We ran HSE06 on In4PdNi3 (Im-3m) and found that its calculated band gap is 0.00 eV. When Ba2SrNa (P4mm) (on the lattice of Ba2SrCa) is calculated with PBEsol, the phonon-limited resistivity at 300 K is 63.8 μΩ cm. We ran HSE06 on IrRuMnNb (F-43m) (+1% biaxial strain parallel to (111)) and found that its volume is 15.2 Å³ per atom. When Al6CuCa (P4/mmm) is calculated with PBEsol, the lowest optical phonon at the zone centre (negative if imaginary) is 95.59 cm⁻¹, the resistivity from phonons at 300 K (in the basal plane) is 10.82 μΩ cm, the resistivity from phonons at 300 K (along c) is 19.00 μΩ cm, the electron-phonon coupling constant λ is 0.235 and the electrons' mean free path at 300 K is 17.69 nm. We ran MACE-MPA-0 (machine-learned potential) on Zn6MgSe5Te2 (R3m) and found that its elastic constant C44 is 16.61 GPa, its Poisson's ratio (Hill average) is 0.314, its longitudinal speed of sound in a polycrystal is 3.924 km/s, its transverse speed of sound in a polycrystal is 2.043 km/s and its elastic Debye temperature is 229.6 K. When TiNH (F-43m) (+4.5% [001]/[110] shear strain) is calculated with HSE06, the calculated smallest direct gap is 1.577 eV, the energy relative to the unstrained cell is 1.113 meV/atom and the shear stress is 1.721 GPa. When In4GeSb2Se (I-42m) (cell parameters taken from In4GeSb2Te) is calculated with PBEsol, the lowest optical phonon at the zone centre (negative if imaginary) is 42.19 cm⁻¹. We ran HSE06 on V2CO (I41/amd) and found that its calculated band gap is 0.00 eV. When IrYP2 (I-4m2) is calculated with PBEsol, the density of states within about 0.2 eV of the Fermi level is 0.450 states/eV per atom, the mean Fermi velocity is 4.535 10⁵ m/s, the shear modulus (Hill average) is 67.27 GPa, the Young's modulus (Hill average) is 175.0 GPa, the elastic constant C11 is 192.0 GPa and the elastic constant C12 is 103.9 GPa. When SnAg5 (C2) (ε_biax = -3% in the (100) plane, all other strains zero) is calculated with PET-MAD-S 1.6 (machine-learned potential), the energy relative to the unstrained cell is 20.94 meV/atom and the mean in-plane stress, positive in tension is -6.654 GPa. We ran HSE06 on Fe6AlGe (P4/mmm) and found that its formation energy is -0.14 eV per atom. We ran GW (G0W0 from r2SCAN) on Cd3MgS4 (I-42m) and found that its calculated smallest direct gap is 2.982 eV. We ran HSE06 on Ag2MgZnAs2 (P-4m2) (remark: without LO-TO splitting) and found that its highest zone-center phonon is 236 cm⁻¹. When Ge2ZnS2Te (P3m1) is calculated with PBEsol, the volume is 21.2 Å³ per atom. We ran HSE06 on CdZn5S4Se2 (P3m1) and found that its calculated band gap is 1.84 eV. When InSc6N7 (R-3) is calculated with PET-OMat-S (machine-learned potential), the bulk modulus is 187 GPa. We ran AM05 on KRbAsOF5 (Imm2) and found that its electron effective mass is 0.92 electron masses. When AlPt2Fe2 (C2/m) is calculated with MACE-MPA-0 (machine-learned potential), the bulk modulus is 188 GPa. When SnScZn2 (P4/mmm) is calculated with PBEsol, the density of states within about 0.2 eV of the Fermi level is 0.291 states/eV per atom, the mean Fermi velocity is 8.210 10⁵ m/s, the shear modulus (Hill average) is 54.91 GPa, the Young's modulus (Hill average) is 135.2 GPa, the elastic constant C11 is 155.2 GPa and the elastic constant C12 is 60.62 GPa. When Al2BP2As (I-4m2) is calculated with PBEsol, the lowest optical phonon at the zone centre (negative if imaginary) is 92.32 cm⁻¹. When La2SbSe (R-3m) is calculated with r2SCAN, the density is 6.239 g/cm³, the mean distance to the nearest neighbour is 3.151 Å, the lattice constant a is 4.495 Å, the lattice constant c is 21.84 Å and the mean distance from the Sb site to its 6 nearest neighbours is 3.209 Å. We ran WC on K2SeCl4 (I4/mmm) and found that its volume is 29.3 Å³ per atom. When Bi2O2S (P-3m1) (-2% biaxial strain parallel to (0001)) is calculated with r2SCAN, the lowest optical phonon at the zone centre (negative if imaginary) is 70.20 cm⁻¹. When SrTiO3 (P21/m) (-1.5% uniaxial strain along [001]) is calculated with HSE06, the calculated smallest direct gap is 5.910 eV. As measured, unstrained SrTiO3 (Pm-3m) has a smallest direct gap of 3.74 eV (photoelectrolysis quantum efficiency).